Calculated properties

We ran DFT (PBEsol) on a neutral Fe vacancy in L10 PtFe [P4/mmm] (32-atom cell) (remark: not the ground state) and found that its DOS within ~0.4 eV of E$_F$ is 1.106 states/eV per atom, its spin polarisation near the Fermi level is -1.01 %, its total magnetic moment per cell is 4.137 μB and its highest spin moment of any atom is 2.945 μB.

We ran DFT (PBE) on a neutral Ag vacancy in Au2Ag [Immm] (27-atom cell) and found that its DOS within ~0.4 eV of E$_F$ is 0.242 states/eV per atom.

We ran DFT (PBEsol) on the point defect Au$_{Pt}$ in AgPtCu [P3m1] (x_Au = 25%) and found that its DOS within ~0.4 eV of E$_F$ is 0.399 states/eV per atom.

We ran GFN1-xTB (tight binding) on a neutral Nb-on-W antisite (next to 3 S and 3 Se) in Nb2W2S5Se3 [P3m1] (48-atom cell) and found that its DOS within ~0.4 eV of E$_F$ is 0.628 states/eV per atom.